Computed values

NbSi2 (P6222), Pd on Nb's site
functional: DFT (r2SCAN)
Bader charge on Pd: -0.52 e
magnetic moment on the Pd atom: 0 μB
trace of the relaxation volume tensor: -1.7 Å³
shortest Pd-Si interatomic distance: 2.62 Å
shortest Pd-Nb interatomic distance: 3.24 Å

Pd_i in amorphous Ta<sub>39</sub>Al<sub>14</sub>N<sub>47</sub>, inserted into the largest voids, then relaxed, average over sites
functional: DFT (r2SCAN)
remark: a learned potential made the glass
Bader charge of Pd at the saddle point of the lowest-barrier hop: -1.12 e
volume assigned to palladium by Bader partitioning at the transition state of the lowest-activation-energy hop: 21.6 Å³
magnetic moment on Pd at the transition state for the lowest-energy-barrier hop: 0 μB
distance from Pd to its nearest atom at the easiest hop's saddle: 2.26 Å

bare Pd(111), surface Pd atom (bonded to 9 Pd, and to Si and Cl of the adsorbate; 0.2 Å above the adsorbate-free surface's top heavy atom) beside reacted Si2Cl6 (split into Cl3Si (on Pd), 2 × Cl (on Pd) and ClSi (on Pd)), coverage 0.95 per nm²
functional: r2SCAN on r2SCAN+rVV10 geometries
remark: other products may be lower
Q<sub>Bader</sub> of Pd (ground state): -0.17 e
net Bader charge of the core-ionized palladium atom, core-hole charge included: 0.10 e

tungsten disilicide (I4/mmm, No. 139), substitutional Pd on the Si site (Pd<sub>Si</sub>)
functional: DFT (r2SCAN)
Bader charge on Pd: -0.79 e
magnetic moment on the Pd atom: 0 μB
trace of the relaxation volume tensor: 5.4 Å³
shortest Pd-Si interatomic distance: 2.51 Å
shortest Pd-W interatomic distance: 2.70 Å

tantalum diboride (P6/mmm, No. 191), substitutional Pd on the B site (Pd<sub>B</sub>)
functional: DFT (r2SCAN)
Bader charge on Pd: -1.29 e
magnetic moment on the Pd atom: 0 μB
trace of the relaxation volume tensor: 14.6 Å³
shortest Pd-B interatomic distance: 2.00 Å

Pd_i in amorphous TaB<sub>2</sub>, inserted into the largest voids, then relaxed, average over sites
functional: DFT (r2SCAN)
remark: a learned potential made the glass
Bader charge of Pd at the saddle point of the lowest-barrier hop: -0.55 e
volume assigned to palladium by Bader partitioning at the transition state of the lowest-activation-energy hop: 15.3 Å³
magnetic moment on Pd at the transition state for the lowest-energy-barrier hop: 0 μB
distance from Pd to its nearest atom at the easiest hop's saddle: 2.07 Å

an extra Pd atom in amorphous Ru37Ta37N26, relaxed from the largest voids, mean over sites
functional: DFT (r2SCAN)
remark: a learned potential made the glass
Bader charge of Pd at the saddle point of the lowest-barrier hop: -0.48 e
volume assigned to palladium by Bader partitioning at the transition state of the lowest-activation-energy hop: 17.4 Å³
magnetic moment on Pd at the transition state for the lowest-energy-barrier hop: 0 μB
distance from Pd to its nearest atom at the easiest hop's saddle: 2.19 Å